Calculated properties

non-crystalline InGaZnO4, O atom (neighbours Ga at 1.87 Å (which has 5 O), In at 1.99 Å (5 O), In at 2.17 Å (6 O); 2.56 Å from the defect) at an O vacancy (charge +2; the missing O was bonded to 2 In and 2 Ga; nearest metals In at 2.2 Å, Ga at 2.3 Å, Ga at 2.4 Å, In at 2.7 Å and Ga at 3.3 Å) by r2SCAN (remark: not checked against measurements; a learned potential made the glass; without the cell's charged background, about 0.2 eV higher per unit of positive charge; with the core hole its sign may differ) → initial-state ΔBE(O 1s) vs. the O mean in the defect-free film -0.28 eV, initial-state O 1s core-level binding energy shift relative to the same atom in the defect-free structure 0.51 eV
a-In–Ga–Zn–O with cation ratio In:Ga:Zn = 3:2:1, O atom (bonded to 1 In, 1 Ga and 1 Zn; 2.87 Å from the defect) at interstitial H (charge -1; as H on metal; nearest metals Zn at 1.7 Å, In at 1.8 Å, In at 2.6 Å, In at 3.3 Å and Ga at 3.7 Å) by r2SCAN (remark: not checked against measurements; a learned potential made the glass; usually not the lowest form at this charge; without the cell's charged background, about 0.2 eV higher per unit of positive charge; with the core hole its sign may differ) → initial-state ΔBE(O 1s) vs. the O mean in the defect-free film -0.43 eV, initial-state O 1s core-level binding energy shift relative to the same atom in the defect-free structure 0.02 eV